Computed values

Within DFT-r2SCAN, orthorhombic CaGe₂O₅ is found to have a calculated density of 5.06 g cm⁻³, a formation energy ΔEcp relative to the most competing phases of -17 meV/atom and a cohesive energy of the solid of 5.26 eV per atom. Measurements on CaGe2O5 (phase not stated) find a density of 4.86 g/cm³.
AlAu₄Sc₂Zn (P4/mmm, tetragonal) was studied in DFT-r2SCAN, where its calculated density equals 11.53 g cm⁻³, its formation energy ΔEcp relative to the most competing phases equals 31 meV/atom, its cohesive energy of the solid equals 4.04 eV per atom and its electronic density of states at the Fermi level N(EF) equals 0.46 per eV per atom.